DFT results

Formula	Space group	Method	Remark	Formation enthalpy [eV per atom]
In2Sc2O	R-3m, no. 166	r2SCAN+rVV10	-	-1.49
Y4Se3STe2	C2, no. 5	DFT-HSE06	-	-2.04
AgGeP	R3m	WC	doubtful: it includes the strain energy of another functional's geometry	0.22
Al3ScInN5	R3m, no. 160	DFT (LDA)	doubtful: it includes the strain energy of another functional's geometry	-1.35
Mo2MgS4	Fd-3m, no. 227	DFT (LDA)	doubtful: it includes the strain energy of another functional's geometry	-0.78
Ba3AlO	Pm-3m	DFT-PBEsol	-	-1.13
Al2ZnCu4Zr	P4/mmm, no. 123	DFT-r2SCAN	-	-0.24
Ga2SeTe2	R-3m, no. 166	DFT (LDA)	doubtful: it includes the strain energy of another functional's geometry	-0.16
PdPtTi2	Cmmm, no. 65	DFT-r2SCAN	-	-0.76
Lu5InWO12	P1	DFT-PBEsol	-	-3.10
Pb4Se3Te	R3m	DFT-PBEsol	-	-0.27
Ga4GeSb2Se	I-42m, no. 121	r2SCAN+rVV10+SOC	-	-0.25